DFT results

Q: What does r²SCAN+rVV10 give for MgSn$_4$Te$_5$ (C2/m)?
A: The ρ is 6.14 g/cc, the signed distance to the hull of all other phases (positive above) is 25 meV per atom and the atomization energy per atom is 3.23 eV/atom.

Q: What does r²SCAN+rVV10 give for KTlSe (Pbcm)?
A: The ρ is 5.82 g/cc, the signed distance to the hull of all other phases (positive above) is -37 meV per atom and the atomization energy per atom is 2.89 eV/atom.

Q: What does r²SCAN give for Sr$_2$LaNbN$_4$ (P-42$_1$c)?
A: The ρ is 5.56 g/cc, the signed distance to the hull of all other phases (positive above) is 250 meV per atom and the atomization energy per atom is 5.24 eV/atom.

Task: estimate the r²SCAN+U result for Cu$_2$Ta$_3$NbO$_{11}$ (Cc).
Answer: ρ 7.46 g/cc and signed distance to the hull of all other phases (positive above) 26 meV per atom

Q: What does r²SCAN give for ZrTaC2 (P4/nmm)?
A: The ρ is 10.24 g/cc, the signed distance to the hull of all other phases (positive above) is 49 meV per atom, the atomization energy per atom is 8.07 eV/atom and the electronic density of states at the Fermi level N(E$_F$) is 0.21 per eV per atom.

Task: estimate the r²SCAN result for BeGa$_2$O$_4$ (I-42d).
Answer: ρ 5.02 g/cc, signed distance to the hull of all other phases (positive above) 43 meV per atom and atomization energy per atom 5.28 eV/atom

Q: What does r²SCAN+rVV10 give for GeSe (Cmc2$_1$)?
A: The ρ is 5.51 g/cc, the signed distance to the hull of all other phases (positive above) is 62 meV per atom and the atomization energy per atom is 3.56 eV/atom.
When GeSe (Pnma) is measured, the cohesive energy is 642 kJ/mol (heats of formation). When GeSe (orthorhombic, Pnma) is measured, the density is 5.529 g/cm³.

Q: What does PBEsol give for Ra2Pt2Ag (Immm)?
A: The ρ is 11.87 g/cc and the electronic density of states at the Fermi level N(E$_F$) is 0.37 per eV per atom.

Task: estimate the r²SCAN result for Ca4Ta2O9 (P-3c1).
Answer: ρ 5.49 g/cc, signed distance to the hull of all other phases (positive above) 16 meV per atom and atomization energy per atom 6.63 eV/atom

Q: What does r²SCAN+U give for NaCuPt2O6 (Cmmm)?
A: The ρ is 8.43 g/cc, the signed distance to the hull of all other phases (positive above) is -9 meV per atom and the electronic density of states at the Fermi level N(E$_F$) is 0.22 per eV per atom.

Q: What does r²SCAN give for Ba$_2$Zr$_7$O$_{16}$ (R-3)?
A: The ρ is 5.89 g/cc, the signed distance to the hull of all other phases (positive above) is 34 meV per atom and the atomization energy per atom is 7.22 eV/atom.

Q: What does r²SCAN give for LaCu$_2$BS$_4$ (P3$_1$21)?
A: The ρ is 4.74 g/cc, the signed distance to the hull of all other phases (positive above) is -20 meV per atom and the atomization energy per atom is 4.81 eV/atom.